First-principles data

HSE06-D3(BJ)//r2SCAN+rVV10 gives the reaction [C11H19O2]* + Ru(EtCp)2 → EtCp* + [C11H19O2]Ru(EtCp) (Ru(EtCp)2 = bis(ethylcyclopentadienyl)ruthenium) at a full inhibitor layer of 2,2,6,6-tetramethyl-3,5-heptanedione (enol) (bound by Hthd + OH* → C11H19O2* + H2O; 1.4 per nm²) on amorphous SiO2 surface with an OH density of 4.1 nm⁻² (slab cell with a surface area of 1.45 nm²) (remark: not checked against measurements; a structure isn't fully relaxed; from a constrained structure, not a true saddle; one patch of a glass that a learned potential made; the reference layer relaxed to a lower form; the slab has a lower form) an apparent barrier (transition state vs. separated reactants) of 7.79 eV and an activation barrier relative to the adsorbed state of 8.69 eV.